AuZn2Ga in P4/mmm, (110) surface, 9.8 Å film by DFT-HSE06 (remark: doubtful: it includes the strain energy of another functional's geometry) → γ_surf 0.4 J/m²
AgCuNiSn in #40, (010) surface plane, 8.9 Å thick by DFT-HSE06 (remark: doubtful: it includes the strain energy of another functional's geometry) → γ_surf 0.8 J/m²
Ca2MgAu in #123, (110) surface plane, 5.1 Å thick by PET-OMAD-S (machine-learned potential) → γ_surf 0.5 J/m²
RuFeIrSi in F-43m, (110) surface, 8.3 Å film by DFT-PBEsol → γ_surf 2.2 J/m²
MoNi4 in #87, (100) surface plane, 5.7 Å thick by SevenNet-l3i5 (machine-learned potential) → γ_surf 2.6 J/m²
Ga2AlNAs2 in #8, (010) surface plane, 7.5 Å thick by DFT-r2SCAN → γ_surf 0.6 J/m²
Mg8ScPt6 in #148, (10-11) surface plane, 12.3 Å thick by PET-OMAD-S (machine-learned potential) → γ_surf 1.3 J/m²
Ca2Mg6Y in #191, (10-10) surface plane, 7.9 Å thick by r²SCAN+SOC (remark: doubtful: it includes the strain energy of another functional's geometry) → γ_surf 0.7 J/m²
Ti3Ru2 in #123, (110) surface plane, 8.6 Å thick by vdW-DF-cx (remark: doubtful: it includes the strain energy of another functional's geometry) → γ_surf 2.8 J/m²
Cu5Al4 in #139, (110) surface plane, 22.2 Å thick by DFT-PBEsol → γ_surf 1.5 J/m²
Fr2AgAuCl6 in #139, (100) surface plane, 10.9 Å thick by DFT-PBEsol → γ_surf 0.1 J/m²
Sc3CP in #63, (110) surface plane, 6.6 Å thick by DFT-r2SCAN → γ_surf 1.7 J/m²